Calculations on CdMg₂O₃ (101̄0) (P3̄m1, #164) (10.6 Å thin film) with HSEsol yield a calculated smallest direct gap of 0.462 eV.

With PET-MAD-S 1.6 (machine-learned potential), we obtain for AlGaPSb (R3m, #160) a shear modulus (Hill average) of 33.42 GPa, a Young's modulus (Hill average) of 85.08 GPa, an elastic constant C11 of 111.5 GPa, an elastic constant C12 of 41.01 GPa, an elastic constant C13 of 31.56 GPa and an elastic constant C33 of 131.5 GPa.

Calculations on Sr2Pb2As3Cl3 (Cm) with PBE yield a lattice constant a of 15.78 Å, a lattice constant b of 4.409 Å, a lattice constant c of 9.300 Å, a density of 5.212 g/cm³, a mean distance to the nearest neighbour of 2.901 Å and a β of the conventional cell of 114.9 °.

With PBEsol, we obtain for the (11-20) surface of TiNi3Al2 (P-3m1) (8.2 Å film) a work function of 4.57 eV.

Calculations on NiCoFe (010) (Imm2, #44) (8.7 Å thin film) with LDA yield a surface energy of 3.06 J/m².

Calculations on the (110) surface of Ni2CuZn (Fm-3m) (4.0 Å film) with PBE yield a work function of 4.71 eV.

With r2SCAN, we obtain for marcasite chromium diantimonide (001) (6.3 Å thin film) (remark: not the ground state; doubtful: it includes the strain energy of another functional's geometry) a surface energy of 0.63 J/m².

With PBEsol, we obtain for löllingite-type ruthenium diarsenide (100) (5.4 Å thin film) a work function of 4.76 eV.

With PBE, we obtain for AuPd (Pm3̄m, #221) a formation energy of -0.07 eV per atom.

Calculations on Al₂Ru (110) (I4/mmm, #139) (8.8 Å thin film) with PBE yield a work function of 4.26 eV.

Calculations on rock-salt lanthanum monoselenide (110) (Fm3̄m, #225) (4.3 Å thin film) with PBE (remark: doubtful: it includes the strain energy of another functional's geometry) yield a surface energy of 0.92 J/m².

With LDA, we obtain for Si_Al (site 2 of 2) in Al₂InN₃ (Cmc2₁, #36) (1/8 substitution) a lattice constant a of 3.175 Å, a lattice constant b of 16.84 Å, a lattice constant c of 5.241 Å, a mean distance from the doped site to its 4 nearest neighbours of 1.794 Å and a change in volume per atom of -0.185 %.